Calculated properties

anisotropic Eliashberg theory in PBEsol predicts that NbMo$_4$N$_3$ (C2/m) has a superconducting temperature by anisotropic Eliashberg theory of 19.1 K. r2SCAN gives the (001) surface of BiInS3 (Pnma) a surface energy of 0.13 J/m². r2SCAN gives YZnO$_2$F (R3m) a volume of 13.2 Å³ per atom. a model fitted to full electron-phonon transport (PBEsol, on bands fitted to HSE06's, with spin-orbit coupling) gives In7AlP8 (F-43m) a best power factor with holes, as a mean over directions, by a model fitted to full matrix elements of 21 μW/(cm K²).